DFT results

According to rev-vdW-DF2, neutral carbon in an interstitial position in Ag2In in Pnma, No. 62 (24 atoms per supercell) has a density of states within about 0.4 eV of the Fermi level of 0.281 states/eV per atom.
At the r2SCAN level, magnesium-site palladium (site 1 of 2) in magnesium orthosilicate (Mg2SiO4) in P-3m1, No. 164 (substituted fraction x = 1/8) shows a net spin moment of the cell of 2 μB and a largest spin moment on one atom of 1.471 μB.
According to PBEsol, a (100) slab of Cd2ZnS2Te in Imm2, No. 44 (8.3 Å thick) has a surface energy of 0.31 J/m².
At the r2SCAN level, a neutral Hf vacancy (site 1 of 2) in Hf3GeO8 in P2/m (24-atom cell) (remark: doubtful) shows a calculated widest gap near the Fermi level of 2.085 eV.